First-principles data

| Formula | Symmetry | Case | Functional | Remark | Result | experiment |
|---|---|---|---|---|---|---|
| LaIrAl2 | R3m | In_Al (site 2 of 2), site fraction 1/16 | DFT-r2SCAN | - | substitution energy 0.47 eV | - |
| Hf3Zr3AuSb2(10-10) | P-62m | t_film = 20.0 Å | DFT-PBEsol | - | surface energy 1.87 J/m2 | - |
| Ta4Co5(100) | I4/mmm | t_film = 16.0 Å | DFT-HSE06 | - | calculated band gap 0.00 eV | - |
| Sr2BiSbV2O10 | P1 | - | DFT-HSE06 | - | volume 16.1 Å³/atom | - |
| MgHfPtPd | F-43m | - | HISS | - | density of states within about 0.2 eV of the Fermi level 0.404 states/eV per atom; mean Fermi velocity 7.850 10⁵ m/s | - |
| CrGaF4 | C2/c | Si_Ga, site fraction 1/6 | DFT-PBEsol | - | net spin moment of the cell 19 μB; largest spin moment on one atom 2.674 μB | - |
| ZrNbRuC | P-6m2 | Ti_Nb, site fraction 1/8 | DFT-r2SCAN | - | substitution energy -0.49 eV | - |
| Sn2Ge2S3Se5 | P3m1 | - | rMS-RPBEl | - | calculated gap between filled and empty levels 0.026 eV | - |
| PbSn4S5 | I4 | S_Sn^{0}, 30-atom cell, chemical potentials of the pure elements | DFT-PBEsol | - | defect formation energy 1.47 eV | - |
| InGa6P7 | P1 | Si_P (site 4 of 4), site fraction 1/21 | MACE-MPA-0 (machine-learned potential) | - | substitution energy 1.05 eV | - |
| TiMoCoAl | F-43m | Nb_Ti, 25% Nb substitution | DFT-PBEsol | doubtful | net spin moment of the cell 8.998 μB | - |
| Au10Zn2Bi | P-1 | Vac_Au^{0} (14-fold site), 26-atom cell, chemical potentials of the pure elements | DFT-PBEsol | - | defect formation energy 0.53 eV | - |
| Sr2Pd2In3 | C2/m | - | rMS-RPBEl | - | density of states within about 0.2 eV of the Fermi level 0.466 states/eV per atom | - |
| BaLaAuTe3 | Cmcm | Vac_La^{0}, simulation box of 36 atoms | DFT-HSE06 | - | calculated widest gap near the Fermi level 1.302 eV; calculated gap between filled and empty levels 0.000 eV | - |
| KNaIn2I4 | P2/m | - | DFT-HSE06 | - | lattice constant a 8.498 Å; lattice constant b 4.898 Å; lattice constant c 8.565 Å | - |
| La2Pd3CuAl4 | P-4m2 | Ni substituting for Pd (4-fold site), 1 in 12 | r²SCAN+rVV10 | - | density of states within about 0.4 eV of the Fermi level 0.675 states/eV per atom | - |
| Ti3MnCr4 | Im-3m | - | DFT (LDA) | - | density of states within about 0.4 eV of the Fermi level 1.366 states/eV per atom | - |
| BaInBi4 | F-43m | Mg_In, site fraction 1/4 | PET-OMAD-S (machine-learned potential) | - | substitution energy 0.23 eV | - |
| TaPt4Zn3 | P4/mmm | - | DFT-HSE06 | - | density of states within about 0.4 eV of the Fermi level 0.257 states/eV per atom | - |
| Sr2SnO4 | P42/ncm | Ge_Sn, site fraction 1/4 | DFT-HSE06 | - | substitution energy -0.15 eV | - |
| YCuO3(100) | Pnma | t_film = 6.2 Å | DFT-HSE06 | - | calculated smallest direct gap 1.843 eV | - |
| Pb3SnSe2Te2 | P4mm | - | DFT-HSE06 | - | calculated widest gap near the Fermi level 0.293 eV; calculated gap between filled and empty levels 0.293 eV | - |
| Nb2V3Ru | Cmmm | - | DFT-PBEsol | - | volume 14.5 Å³/atom | - |
| Mg3ZrCu4 | R-3m | Ti_Zr, site fraction 1/4 | DFT-r2SCAN | - | substitution energy 0.26 eV | - |
| La5NS4(11-20) | R-3m | t_film = 4.0 Å | PET-OMat-S (machine-learned potential) | - | surface energy 0.79 J/m2 | - |
| Ti2Co3Ir | Pmn21 | - | v2-sregTM | - | density of states within about 0.4 eV of the Fermi level 0.907 states/eV per atom | - |
| SrCuBi | P63/mmc | Pd substituting for Cu, 1 in 8 | DFT-HSE06 | - | substitution energy -0.76 eV | - |
| BaSiGe | P213 | - | DFT-HSE06 | - | density 4.983 g/cm³; mean distance to the nearest neighbour 2.791 Å; lattice constant a 6.821 Å; mean distance from Si to its 3 nearest neighbours 2.496 Å; mean distance from Ge to its 3 nearest neighbours 2.496 Å | - |
| Fe3Al | Fm-3m | - | DFT (LDA) | - | density of states within about 0.4 eV of the Fermi level 1.198 states/eV per atom; spin polarisation near the Fermi level -2.40 %; largest spin moment on one atom 2.184 μB | ordered moment = 1.46 μB (D03, for Fe, Fe1 site) |
| La5FeAg2(010) | Pbam | t_film = 18.3 Å | DFT-r2SCAN | - | work function 3.02 eV | - |
| SnSi6 | Cm | Vac_Sn^{0} (site 1 of 2), simulation box of 42 atoms | DFT-r2SCAN | - | calculated gap between filled and empty levels 0.000 eV | - |
| Ti3S(110) | Cmcm | t_film = 9.4 Å | DFT-HSE06 | - | work function 3.22 eV | - |